Calculated properties

A surface W atom (bonded to 10 W, and to Ta of the adsorbate; level with the adsorbate-free surface's top heavy atom) beside reacted TaCl5 (split into Cl4Ta (on W) and Cl (on W)) on clean (110) surface of tungsten (coverage 0.88 per nm²) was studied in PBEsol ΔSCF on r2SCAN+rVV10 geometries (remark: its lab check passed, but had no case like this; other products may be lower), where its W 4f7/2 BE (vs. EF, one-point calibration to experiment) equals 30.96 eV and its W 4f7/2 relative binding energy (substrate line set to zero) equals -0.43 eV.